Computed values

rev-vdW-DF2 run on bilayer of ZrSSe (Se-Zr-S from the bottom) on ZrSSe (S-Zr-Se from the bottom) in AbC AcB stacking, stacking written from the bottom layer up, anion sites capitalized (remark: not checked against measurements; sensitive to the choice of valence shells) finished: interlayer spacing between the facing atomic planes = 3.068 Å
LDA run on In₂S₃/In₂S₃ bilayer with α-In₂Se₃-type layers, octahedral sides outward and stacking sequence AcBbA BcCaB, biaxial strain ε = -4%, site order: bottom to top, uppercase = anion (remark: not checked against measurements; a layer's own planes slip at some shifts, so it may keep its form only by symmetry) finished: interlayer spacing between the facing atomic planes = 2.890 Å, electrostatic potential step (vacuum above minus below) = -8.0 mV, interlayer shear mode of rigid layers = 13.8 cm-1, interlayer breathing mode of rigid layers = 25.3 cm-1, mean electrostatic potential at the upper layer's atoms minus the lower's = -9.9 mV
r²SCAN+rVV10 run on an antiparallel bilayer of GaSe-type GaTe in AbbA CbbC stacking, sites lettered from the bottom, anions in capitals finished: interlayer spacing between the facing atomic planes = 3.537 Å, interlayer shear mode of rigid layers = 12.0 cm-1, interlayer breathing mode of rigid layers = 19.6 cm-1
LDA run on an antiparallel bilayer of GaSe-type AlSe on PtSe2 in AbC AccA stacking, sites lettered from the bottom, anions in capitals, strained to a common lattice (remark: not checked against measurements) finished: interlayer spacing between the facing atomic planes = 2.945 Å, electrostatic potential step (vacuum above minus below) = 312.3 mV, interlayer shear mode of rigid layers = 17.9 cm-1, interlayer breathing mode of rigid layers = 27.7 cm-1
optB86b-vdW run on AbC AbC-stacked PtSSe/PtS₂ heterobilayer with PtSSe on top, ordered S-Pt-Se from the bottom, sites labeled bottom to top, uppercase for anions and lowercase for cations, strained to the same lattice parameter (remark: not checked against measurements; sensitive to the choice of valence shells) finished: interlayer spacing between the facing atomic planes = 2.447 Å
LDA run on a bilayer of H-WSTe (S-W-Te from the bottom) on H-WSTe (Te-W-S from the bottom) in AbA BcB stacking, sites lettered from the bottom, anions in capitals (remark: not checked against measurements) finished: interlayer spacing between the facing atomic planes = 2.828 Å, electrostatic potential step (vacuum above minus below) = -113.0 mV, interlayer shear mode of rigid layers = 17.2 cm-1, interlayer breathing mode of rigid layers = 28.0 cm-1, splitting of the top two valence bands at K = 115 meV, mean electrostatic potential at the upper layer's atoms minus the lower's = -112.2 mV
optB86b-vdW run on Al₂Se₃/Al₂Se₃ bilayer with α-In₂Se₃-type layers, octahedral sides outward and stacking sequence AcBbA BcCaB, stacking written from the bottom layer up, anion sites capitalized (remark: not checked against measurements; sensitive to the choice of valence shells) finished: interlayer spacing between the facing atomic planes = 3.292 Å
rev-vdW-DF2 run on a bilayer of GaSe-type Ga2SSe (Se-Ga-Ga-S from the bottom) on HfS2 in AbC AbbA stacking, sites lettered from the bottom, anions in capitals, strained to a common lattice (remark: not checked against measurements; sensitive to the choice of valence shells) finished: interlayer spacing between the facing atomic planes = 3.077 Å